Computed values

## low-density a-InGaZnO<sub>4</sub> model with ρ = 4.75 g·cm⁻³, H atom (of a hydroxyl; nearest O at 1.034 and 1.46 Å; its O has Ga at 1.81 Å (which has 4 O), Zn at 1.96 Å (4 O)) at interstitial H (charge +1; as a hydroxyl; nearest metals Ga at 2.2 Å, Zn at 2.3 Å, Zn at 2.4 Å, In at 3.1 Å and Ga at 3.1 Å)
HSE06 on r2SCAN geometries results
remark: such values missed their lab check, which had only other elements; a learned potential made the glass; includes a lasting rearrangement of the glass
quadrupolar coupling C_Q(²H): 0.126 MHz
η (EFG): 0.22